formula & case & theory & remark & surface energy (mean of both faces, relative to the crystal and free H2O at 0 K) [J/m2] & energy relative to the bulk monoclinic (P21/c) phase and free H2O at 0 K [meV per cation] & energy of the crystal that it was cut from relative to the bulk monoclinic (P21/c) phase [meV per cation] & energy change from the bare film (per cell, taking up H2O, negative if favorable) [eV] \\
\hline
freestanding (101)-oriented HfO₂ thin film 8 cation layers thick, cut from the ferroelectric orthorhombic Pca2_1 phase & polar along c, each face carrying 2 H₂O per 36 Å² cell, with 1 H⁺ fewer on the positive face and 1 more on the negative face & PBEsol on r²SCAN+rVV10 geometries & not checked against measurements & 0.19 & 114.3 & 60.0 & -8.081 \\